Calculated properties

When In2Au8Y (space group C2/m, No. 12) is calculated with r²SCAN, the unscreened plasma frequency is 4.81 eV, the Fermi-surface rms average of v_F is 7.71 ×10⁵ m/s, the ρ_0 × λ is 17.7 ×10⁻¹⁶ Ω m², the minimum plasma frequency is 4.29 eV, the highest plasma frequency ω_p in any direction is 5.10 eV and the ρλ product along the best axis is 15.7 ×10⁻¹⁶ Ω m².
When Ir5Ni2Y2 (space group R-3m, No. 166) is calculated with r²SCAN, the unscreened plasma frequency is 2.95 eV, the Fermi-surface rms average of v_F is 2.41 ×10⁵ m/s, the ρ_0 × λ is 15.2 ×10⁻¹⁶ Ω m², the minimum plasma frequency is 2.28 eV, the highest plasma frequency ω_p in any direction is 3.23 eV and the ρλ product along the best axis is 13.1 ×10⁻¹⁶ Ω m².
When GaPtRuNb (space group I-4m2, No. 119) is calculated with r²SCAN, the unscreened plasma frequency is 2.11 eV, the Fermi-surface rms average of v_F is 3.91 ×10⁵ m/s, the ρ_0 × λ is 49.7 ×10⁻¹⁶ Ω m², the minimum plasma frequency is 1.61 eV, the highest plasma frequency ω_p in any direction is 2.87 eV and the ρλ product along the best axis is 26.5 ×10⁻¹⁶ Ω m².
When In2SrBa (space group Pmm2, No. 25) is calculated with r²SCAN, the unscreened plasma frequency is 3.66 eV, the Fermi-surface rms average of v_F is 6.38 ×10⁵ m/s, the ρ_0 × λ is 24.6 ×10⁻¹⁶ Ω m², the minimum plasma frequency is 2.43 eV, the highest plasma frequency ω_p in any direction is 5.22 eV and the ρλ product along the best axis is 12.7 ×10⁻¹⁶ Ω m².
We ran r²SCAN on CuPd3Ca2 (space group R-3m, No. 166) and found that its unscreened plasma frequency is 4.30 eV, its Fermi-surface rms average of v_F is 6.02 ×10⁵ m/s, its ρ_0 × λ is 16.9 ×10⁻¹⁶ Ω m², its minimum plasma frequency is 4.15 eV, its highest plasma frequency ω_p in any direction is 4.57 eV and its ρλ product along the best axis is 15.3 ×10⁻¹⁶ Ω m².
We ran r²SCAN on Mn3CAs (space group Cmcm) and found that its unscreened plasma frequency is 2.48 eV, its Fermi-surface rms average of v_F is 2.85 ×10⁵ m/s, its ρ_0 × λ is 24.3 ×10⁻¹⁶ Ω m², its minimum plasma frequency is 1.88 eV, its highest plasma frequency ω_p in any direction is 2.96 eV and its ρλ product along the best axis is 18.1 ×10⁻¹⁶ Ω m².
When Pd2GaAl2 (space group P-3m1) is calculated with r²SCAN, the unscreened plasma frequency is 5.96 eV, the Fermi-surface rms average of v_F is 9.86 ×10⁵ m/s, the ρ_0 × λ is 14.3 ×10⁻¹⁶ Ω m², the minimum plasma frequency is 4.72 eV, the highest plasma frequency ω_p in any direction is 6.49 eV and the ρλ product along the best axis is 12.2 ×10⁻¹⁶ Ω m².
We ran r²SCAN on Al2In2Sr3 (space group Immm, No. 71) and found that its unscreened plasma frequency is 2.75 eV, its Fermi-surface rms average of v_F is 3.96 ×10⁵ m/s, its ρ_0 × λ is 27.9 ×10⁻¹⁶ Ω m², its minimum plasma frequency is 1.51 eV, its highest plasma frequency ω_p in any direction is 3.74 eV and its ρλ product along the best axis is 16.3 ×10⁻¹⁶ Ω m².
When RhYLa (space group P21/c, No. 14) is calculated with r²SCAN, the unscreened plasma frequency is 2.27 eV, the Fermi-surface rms average of v_F is 2.90 ×10⁵ m/s, the ρ_0 × λ is 29.3 ×10⁻¹⁶ Ω m², the minimum plasma frequency is 1.99 eV, the highest plasma frequency ω_p in any direction is 2.52 eV and the ρλ product along the best axis is 24.6 ×10⁻¹⁶ Ω m².
We ran r²SCAN on Pd9Au2Bi4 (space group P-3m1) and found that its unscreened plasma frequency is 4.73 eV, its Fermi-surface rms average of v_F is 7.20 ×10⁵ m/s, its ρ_0 × λ is 16.3 ×10⁻¹⁶ Ω m², its minimum plasma frequency is 3.40 eV, its highest plasma frequency ω_p in any direction is 5.27 eV and its ρλ product along the best axis is 13.1 ×10⁻¹⁶ Ω m².
We ran r2SCAN+rVV10 on Ag2CuAlTe4 (space group I-4) and found that its unscreened plasma frequency is 3.13 eV, its Fermi-surface rms average of v_F is 3.65 ×10⁵ m/s, its ρ_0 × λ is 21.0 ×10⁻¹⁶ Ω m², its minimum plasma frequency is 3.12 eV, its highest plasma frequency ω_p in any direction is 3.14 eV and its ρλ product along the best axis is 20.1 ×10⁻¹⁶ Ω m².
We ran r2SCAN+rVV10 on HfPoS (space group P3m1, No. 156) and found that its unscreened plasma frequency is 1.95 eV, its Fermi-surface rms average of v_F is 3.65 ×10⁵ m/s, its ρ_0 × λ is 58.0 ×10⁻¹⁶ Ω m², its minimum plasma frequency is 0.45 eV, its highest plasma frequency ω_p in any direction is 2.37 eV and its ρλ product along the best axis is 40.3 ×10⁻¹⁶ Ω m².